Simulation summary

[r2SCAN meta-GGA] BiSbSe2Te, sheet: EA = 4.72 eV
[r2SCAN meta-GGA] InTe, sheet, on the lattice of InSe: EA = 3.72 eV
[rSCAN] ScSbSe2Te, two-dimensional (2D) nanosheet, in-plane ε_xx = ε_yy = +2% (remark: doubtful): EA = 5.14 eV
[PBE0@PBE] InGa5Te6, two-dimensional (2D) nanosheet, in-plane ε_xx = ε_yy = -1.2%: EA = 2.91 eV
[RPBE] BAs, two-dimensional (2D) nanosheet: EA = 3.97 eV
[DFT (PBE)] FeAu2SiS4, two-dimensional (2D) nanosheet: EA = 4.66 eV
[DFT (PBEsol)] ordered Mg0.5Cd0.5Cl2, two-dimensional (2D) nanosheet, in-plane ε_xx = ε_yy = -0.75%: EA = 3.54 eV
[HSE06@PBE] InS, two-dimensional (2D) nanosheet, using the InSe cell parameters: EA = 4.64 eV
[PBE+D3(BJ)-ATM] Cu2SO4, two-dimensional (2D) nanosheet: EA = 3.32 eV
[DFT (PBE)] WMoS4, sheet: EA = 4.10 eV
[r2SCAN meta-GGA] InSe, two-dimensional (2D) nanosheet, +1.6% in-plane uniaxial strain perpendicular to the shortest lattice vector: EA = 4.54 eV
[r2SCAN meta-GGA] Sn3Se4S2, two-dimensional (2D) nanosheet, +2% in-plane uniaxial strain perpendicular to the shortest lattice vector, other dimensions fixed: EA = 5.34 eV
[DFT (PBE)] AlCl3, two-dimensional (2D) nanosheet, in-plane ε_xx = ε_yy = +2%: EA = 2.68 eV
[MS2] GeSb2Te4, sheet, +0.75% biaxial strain in its plane (remark: doubtful): EA = 4.25 eV
[DFT (PBE)] WSeTe, two-dimensional (2D) nanosheet (remark: doubtful): EA = 3.92 eV
[DFT-LDA] CdSn3O4, two-dimensional (2D) nanosheet, -2% in-plane uniaxial strain perpendicular to the shortest lattice vector (remark: doubtful): EA = 2.64 eV
[HSE06 hybrid DFT] SnSiSSe3, two-dimensional (2D) nanosheet, in-plane ε_xx = ε_yy = +1.2% (remark: doubtful): EA = 5.53 eV
[DFT (PBEsol)] PtPdSe2S2, two-dimensional (2D) nanosheet: EA = 4.37 eV
[DFT (PBE)] AsSbSeTe2, two-dimensional (2D) nanosheet, using the ScSbSeTe2 cell parameters (remark: doubtful): EA = 5.02 eV
[DFT (PBE)] MnBr2, sheet, +1.5% biaxial strain in its plane: EA = 4.42 eV
[r2SCAN meta-GGA] Cd2AsBr, two-dimensional (2D) nanosheet, +1.6% in-plane uniaxial strain perpendicular to the shortest lattice vector (remark: doubtful): EA = 4.41 eV
[HSE06@PBE] HfSn3S8, two-dimensional (2D) nanosheet, in-plane ε_xx = ε_yy = +2%: EA = 5.64 eV
[DFT-LDA] SnPtSe4, two-dimensional (2D) nanosheet, -1.2% in-plane uniaxial strain perpendicular to the shortest lattice vector: EA = 4.85 eV
[DFT (PBEsol)] In2Ga2SSe3, two-dimensional (2D) nanosheet, in-plane ε_xx = ε_yy = +1.2% (remark: doubtful): EA = 4.48 eV